HSE06 hybrid DFT predicts that tetragonal SrCa$_{2}$Pb$_{4}$S$_{7}$ (space group I4/mmm, #139) (remark: or more) has a largest principal hole effective mass (HSE06) of 50 m_e.
HSE06 hybrid DFT predicts that hexagonal Ca$_{26}$ThC$_{27}$Se$_{9}$ (space group P-6m2, #187) (carriers: holes) (remark: or more) has a largest principal hole effective mass (HSE06) of 50 m_e.
HSE06 hybrid DFT predicts that Ga3AlN4 (space group P21/m) (carriers: holes) (remark: or more) has a largest principal hole effective mass (HSE06) of 50 m_e.
HSE06 hybrid DFT predicts that CdZn4Te5 (space group P3m1) (remark: or more) has a largest principal hole effective mass (HSE06) of 50 m_e.